Calculated properties

## MoCr2Ge in Ama2, -3% biaxial strain in the (010) plane, other dimensions held
DFT (r2SCAN) results
remark: doubtful
strain energy: 47.10 meV/atom

## Cs2AgCuBr6 in I4/mmm, +2% biaxial strain in the (001) plane
PET-MAD-S 1.6+D3(BJ) (machine-learned potential) results
strain energy: 4.311 meV/atom
half-trace of the in-plane stress tensor (compression negative): 1.030 GPa

## chalcopyrite copper gallium sulfide, biaxially strained by -3.6% in the (110) plane
DFT-LDA results
strain energy: 25.09 meV/atom
half-trace of the in-plane stress tensor (compression negative): -6.257 GPa

## chalcopyrite BCuS$_2$, [110]–[001] shear strain: +1.12%
PET-MAD-S 1.6 (machine-learned potential) results
strain energy: 0.450 meV/atom
σ$_{shear}$: 0.890 GPa

## Co$_2$GeMn in Fm-3m, biaxially strained by +1.5% in the (001) plane
PET-OMat-S (machine-learned potential) results
strain energy: 3.824 meV/atom
half-trace of the in-plane stress tensor (compression negative): 3.547 GPa

## CoFeSi in P3m1, biaxially strained by +2% in the (11-20) plane
PET-OMat-S (machine-learned potential) results
strain energy: 8.939 meV/atom
half-trace of the in-plane stress tensor (compression negative): 6.268 GPa

## ordered Zr$_{0.75}$Ti$_{0.25}$O$_2$ in I-42m, biaxially strained by +0.8% in the (001) plane
PET-MAD-S 1.6 (machine-learned potential) results
strain energy: 2.236 meV/atom
half-trace of the in-plane stress tensor (compression negative): 3.975 GPa

## PbSe$_3$Sn$_2$ in Immm, biaxially strained by +2.25% in the (001) plane
PET-OMat-S (machine-learned potential) results
strain energy: 6.907 meV/atom
half-trace of the in-plane stress tensor (compression negative): 1.675 GPa